We ran DFT (PBEsol) on Ti4Pt4Ge3Si [Amm2] and found that its lattice parameter a is 4.167 Å, its cell length b is 8.338 Å and its unit-cell edge length c is 11.79 Å.
We ran DFT (PBE) on Cd3SSeTe [No. 156] (remark: doubtful) and found that its C44 is 11.22 GPa and its Voigt-Reuss-Hill Poisson ratio ν_VRH is 0.380.
We ran DFT (PBEsol) on Hf3O8V [No. 21] and found that its total magnetic moment per atom is 0.08 μ_B/atom.
When a sheet of Bi4S3Te3 [No. 12] (1 layer) is calculated with PBE+D3(BJ), the E_f is -0.23 eV per atom.
When the (100) surface of titanium orthosilicate (TiSiO4) [No. 65] (9.4 Å film) is calculated with DFT (PBEsol) (remark: doubtful: it includes the strain energy of another functional's geometry), the surface energy per unit area is 0.91 J m-2.
When a (010) film of TiRe (about 9 Å thick ({110} on the underlying cubic axes), with Nb for the outermost Ti) is calculated with RPBE, the calculated bandgap energy is 0.00 eV.
When a P atom occupying a Se lattice site in MoSSe [No. 164] (1 in 8) is calculated with PBE+D3(BJ), the lattice parameter a is 3.217 Å, the unit-cell edge length c is 12.16 Å, the mean distance between the dopant and its 3 nearest neighbours is 2.422 Å and the change in average atomic volume is -1.652 %.
When the (0001) surface of ilmenite NiTiO3 [R-3] (9.2 Å film) is calculated with PBEsol+U, the electron affinity is 3.36 eV.
We ran MACE-MPA-0 (machine-learned potential) on Al4As3Sb [No. 215] and found that its atomic volume is 24.7 Å3/atom.
In the lab, SrO (Fm-3m) shows an electron affinity of 1 eV. We ran HSE06 hybrid DFT on the B1 strontia (001) surface (13.0 Å film) and found that its electron affinity is 1.13 eV.
When a sheet of 1T-PtSSe (2 layers) is calculated with PBE+D3(BJ) (remark: doubtful), the valence band maximum below the vacuum level is 5.67 eV.
When Si substituting for P in BeY3PS4 [P-43m] (1 in 4) is calculated with DFT (PBE), the lattice parameter a is 5.880 Å, the mean distance between the dopant and its 10 nearest neighbours is 2.988 Å and the change in average atomic volume is 0.399 %.
When a neutral O vacancy (next to 1 Ir and 2 Ti) in TiIrO4 [Cmmm] (24-atom cell, from the pure elements) is calculated with r²SCAN+rVV10 (remark: doubtful: it includes the strain energy of another functional's geometry), the energy of formation is 4.02 eV.
When Sb2Se3 (Pnma) is measured, the electron affinity is 4.15 eV. When a sheet of antimony(III) selenide (Sb2Se3) [No. 62] (1 layer) is calculated with PBE+D3(BJ), the electron affinity is 4.36 eV.
When a sheet of BiSbSe3 [R3m] (2 layers) is calculated with DFT (PBE) (remark: doubtful), the valence band maximum below the vacuum level is 5.41 eV.
We ran r2SCAN meta-GGA on the Al3Cu2 (10-11) surface [No. 166] (4.9 Å film) (remark: doubtful: it includes the strain energy of another functional's geometry) and found that its surface energy per unit area is 1.19 J m-2.